Simulation summary

[HSE06] As dangling bond (back-bonded to two Ga and one Al) near the Al2O3/As-terminated GaAs(001) interface, 1.0 Å into the GaAs from interface 2, the lower As-terminated (001) face of GaAs against Al2O3, total charge +1, reaction: among the atoms of As-H, a step that breaks As-H and forms As-H and As-As (remark: one path at one site in one model; the atom ends bonded to another, not bare; not checked against measurements): E_final (ref. neutral passivated site + h⁺ at the GaAs VBM) = -0.54 eV